DFT results

With PBEsol, we obtain for cubic RuAl (Pm-3m, no. 221) (in the unit cell of NiAl) (remark: doubtful) a Fermi velocity averaged over the Fermi surface of 6.470 10⁵ m/s.

With PBEsol, we obtain for trigonal Nb2CN (P3m1, no. 156) (remark: doubtful) a Fermi velocity averaged over the Fermi surface of 3.347 10⁵ m/s.

Calculations on cubic TcO3 (Pm-3m, no. 221) with LDA yield a Fermi velocity averaged over the Fermi surface of 7.759 10⁵ m/s, a G_Hill of 128.5 GPa, a Hill-averaged Young's modulus of 328.6 GPa, a single-crystal elastic constant C11 of 629.0 GPa, a single-crystal elastic constant C12 of 56.56 GPa and a single-crystal elastic constant C44 of 70.08 GPa.

With PBE, we obtain for rhombohedral TaWC2 (R-3m, no. 166) a Fermi velocity averaged over the Fermi surface of 7.353 10⁵ m/s.

Calculations on orthorhombic MoAl (Cmmm, no. 65) (uniaxial strain ∥ [100]: +4.5%) with PBEsol (remark: doubtful) yield a Fermi velocity averaged over the Fermi surface of 6.038 10⁵ m/s and an E_strain of 15.74 meV/atom.

Calculations on L12 YAl3 (Pm-3m, no. 221) with r2SCAN (remark: doubtful) yield a Fermi velocity averaged over the Fermi surface of 8.555 10⁵ m/s.

Calculations on rhombohedral Ba2C (R-3m, no. 166) (in the unit cell of Ba2N) with LDA yield a Fermi velocity averaged over the Fermi surface of 1.751 10⁵ m/s.

Calculations on L10 NiCu (P4/mmm, no. 123) (-2.4% (001) biaxial strain, out-of-plane dimension fixed) with PBE yield a Fermi velocity averaged over the Fermi surface of 3.200 10⁵ m/s.

With TPSS, we obtain for trigonal TiWC (P3m1, no. 156) ((10-10) plane strained biaxially by +2%) a Fermi velocity averaged over the Fermi surface of 2.236 10⁵ m/s.

With SCAN, we obtain for anti-NiAs-type NbN (remark: doubtful) a Fermi velocity averaged over the Fermi surface of 4.702 10⁵ m/s.

With PBE, we obtain for hcp Mg (4 GPa) (remark: doubtful) a Fermi velocity averaged over the Fermi surface of 9.059 10⁵ m/s.

Calculations on trigonal CrFeSeTe (P3m1, no. 156) with PBE yield a Fermi velocity averaged over the Fermi surface of 3.124 10⁵ m/s and a highest spin moment of any atom of 2.908 Bohr magnetons.

Calculations on cubic LiGa3 (Pm-3m, no. 221) with r2SCAN+D3(BJ)-ATM (remark: doubtful) yield a Fermi velocity averaged over the Fermi surface of 13.96 10⁵ m/s.

Calculations on layered LiTiO2 with PBEsol (remark: doubtful) yield a Fermi velocity averaged over the Fermi surface of 4.611 10⁵ m/s.

With LAK, we obtain for trigonal Ag2AuAl (P3m1, no. 156) (2.5 GPa) (remark: doubtful) a Fermi velocity averaged over the Fermi surface of 12.04 10⁵ m/s.

Calculations on B2 CoAl (10 GPa) with revTPSS (remark: doubtful) yield a Fermi velocity averaged over the Fermi surface of 3.115 10⁵ m/s.